PET-OMAD-S (machine-learned potential) run on rhombohedral Ga3Al5As8 [R3m] finished: formation energy = -0.38 eV per atom
PBEsol run on tetragonal BeHgGeSe4 [I-4] finished: effective mass of electrons = 0.11 m_e
PBEsol run on trigonal In2GaAlAs4 [P3m1] finished: average volume per atom = 25.4 Å³ per atom
AK13 run on monoclinic BaSrCd2F8 [Cm] finished: effective mass of electrons = 0.88 m_e
r2SCAN run on rhombohedral BaSrHf2O6 [R3], sheared by +1.5% between the [0001] and [11-20] axes finished: static dielectric constant ε0 = 13.1
rSCAN run on wurtzite AlSb, biaxially strained by +1.5% in the (0001) plane finished: strain energy per atom = 5.154 meV atom⁻¹, mean in-plane stress σ∥ (positive = tensile) = 1.838 GPa
rigid-ion Morse (force field) run on hexagonal MgZnO2 [P6_3mc], pressure: 1.5 GPa finished: average volume per atom = 11.7 Å³ per atom
r2SCAN run on orthorhombic Mg5SSe4 [Immm], uniaxial strain ∥ [010]: +3.6% (remark: without LO-TO splitting) finished: highest-frequency Γ mode without LO–TO splitting = 330 cm⁻¹
PBEsol run on tetragonal Zr2NbAu [P4/mmm] finished: single-crystal elastic constant C13 = 114.4 GPa, single-crystal elastic constant C33 = 173.3 GPa, single-crystal elastic constant C44 = 62.59 GPa, direction-averaged Drude plasma frequency = 5.104 eV, Drude ħω_p (ab-plane component) = 5.301 eV, Drude plasma energy ħω_p along the c axis = 4.687 eV
rVV10 run on monoclinic TiSn2Se6 [C2/m], -3% biaxial (001) strain at constant perpendicular cell length finished: density of electronic states g(E) within roughly 0.2 eV on either side of the Fermi level = 0.366 states/eV per atom, strain energy per atom = 15.54 meV atom⁻¹, mean in-plane stress σ∥ (positive = tensile) = -3.515 GPa
PBEsol run on triclinic NaZnCdAlSe3S [P1] finished: S-wave velocity of the polycrystalline material = 1.912 km/s, Debye temperature ΘD from the average sound velocity = 220.0 K
r2SCAN+rVV10 run on cubic LiNi4Sb [F-43m] finished: formation energy = -0.05 eV per atom
r2SCAN run on tetragonal Ru3RhSn8 [P422], biaxially strained by +1% in the (100) plane finished: wavenumber of the lowest-lying optical phonon at the Brillouin zone centre (negative if imaginary) = 31.92 cm⁻¹
revTPSS run on orthorhombic MoAs [Cmcm] finished: density of electronic states g(E) within roughly 0.2 eV on either side of the Fermi level = 0.899 states/eV per atom, mean magnitude of the group velocity on the Fermi surface = 4.090 10⁵ m/s
HSE06 run on tetragonal In2Te5 [I4/m] finished: computed band gap = 1.68 eV
PBEsol run on monoclinic InGa4SbP4 [Cm] finished: calculated Vickers hardness (empirical relation) = 6.444 GPa, isotropic aggregate VP = 5.248 km/s, S-wave velocity of the polycrystalline material = 3.015 km/s, Debye temperature ΘD from the average sound velocity = 352.5 K